| Compound | Symmetry | Case | Method | Remark | Result |
|---|---|---|---|---|---|
| Al5NiTi4 | P4/mmm, tetragonal | - | vdW-DF-C09 | - | D(E) averaged from about 0.2 eV below to about 0.2 eV above EF 0.723 states/eV per atom |
| Zn3Pd2Y | P6/mmm, hexagonal | - | vdW-DF-cx | - | D(E) averaged from about 0.2 eV below to about 0.2 eV above EF 0.534 states/eV per atom |
| Hg2ZnSb2 | P3m1 | - | HSE06 | - | D(E) averaged from about 0.2 eV below to about 0.2 eV above EF 0.310 states/eV per atom |
| Co2La2Mg | Cmmm, orthorhombic | +2.4% [001] uniaxial strain, lateral dimensions fixed | BEEF-vdW | - | D(E) averaged from about 0.2 eV below to about 0.2 eV above EF 1.057 states/eV per atom; degree of spin polarisation around EF -27.99 %; maximum local spin moment 0.994 μ_B |
| Pt3Cu7 | Cm | - | LDA | - | D(E) averaged from about 0.2 eV below to about 0.2 eV above EF 0.435 states/eV per atom |
| titanium(IV) carbide | P63/mmc, hexagonal | 8 GPa | WC | - | D(E) averaged from about 0.2 eV below to about 0.2 eV above EF 0.253 states/eV per atom; average Fermi velocity 4.386 10⁵ m/s |
| AuInAs2 | C2/m, monoclinic | (001) in-plane biaxial strain of +1.6% | r²SCAN | - | D(E) averaged from about 0.2 eV below to about 0.2 eV above EF 0.225 states/eV per atom; average Fermi velocity 9.071 10⁵ m/s; strain energy 4.228 meV per atom; mean in-plane normal stress in the tension-positive convention 1.916 GPa |
| InCaF6 | Fm-3m, cubic | (001) in-plane biaxial strain of -1.5% | BEEF-vdW | doubtful: the average over energy may be far from the value at the Fermi level itself, and can even change the other way | D(E) averaged from about 0.2 eV below to about 0.2 eV above EF 1.710 states/eV per atom |
| MoPbF6 | I4/m, tetragonal | - | PBEsol | - | D(E) averaged from about 0.2 eV below to about 0.2 eV above EF 0.987 states/eV per atom; degree of spin polarisation around EF 100 %; maximum local spin moment 1.230 μ_B |
| SnNiAg2 | P4/nmm, tetragonal | - | HSE06 | doubtful: it relaxed to a cell whose proportions differ from the given one's by over 8% | D(E) averaged from about 0.2 eV below to about 0.2 eV above EF 0.270 states/eV per atom; polycrystalline shear modulus in the Voigt-Reuss-Hill approximation 22.76 GPa; isotropic Young's modulus in the Voigt–Reuss–Hill (VRH) scheme 63.54 GPa; second-order elastic constant C11 154.9 GPa; second-order elastic constant C12 59.68 GPa; second-order elastic constant C13 97.50 GPa |
| Cu3Co3C2 | R32, rhombohedral | - | r²SCAN | - | D(E) averaged from about 0.2 eV below to about 0.2 eV above EF 0.568 states/eV per atom; degree of spin polarisation around EF -61.00 %; maximum local spin moment 0.698 μ_B |
| GaReMoC | P-3m1, trigonal | lattice parameters set to MoMnGaC values | LDA | - | D(E) averaged from about 0.2 eV below to about 0.2 eV above EF 0.741 states/eV per atom |
| In5Pd | P4/mmm, tetragonal | uniaxially strained by -0.75% along [110] | r²SCAN | - | D(E) averaged from about 0.2 eV below to about 0.2 eV above EF 0.362 states/eV per atom; strain energy 0.191 meV per atom; uniaxial stress σ (positive in tension) -0.360 GPa |
| hexagonal zirconium(II) oxide | - | (0001) in-plane biaxial strain of +1% | BLYP | - | D(E) averaged from about 0.2 eV below to about 0.2 eV above EF 0.077 states/eV per atom; strain energy 2.593 meV per atom; mean in-plane normal stress in the tension-positive convention 2.856 GPa |
| PtNi3Cr6 | Amm2, orthorhombic | 8 GPa | SG4 | - | D(E) averaged from about 0.2 eV below to about 0.2 eV above EF 1.205 states/eV per atom |
| boron monoselenide | Fm-3m, cubic | - | rev-vdW-DF2 | - | D(E) averaged from about 0.2 eV below to about 0.2 eV above EF 0.262 states/eV per atom; average Fermi velocity 14.62 10⁵ m/s; polycrystalline shear modulus in the Voigt-Reuss-Hill approximation 81.65 GPa; isotropic Young's modulus in the Voigt–Reuss–Hill (VRH) scheme 198.4 GPa; energy per atom referenced to the R3m structure 1013 meV per atom; Hill-averaged Poisson ratio 0.215 |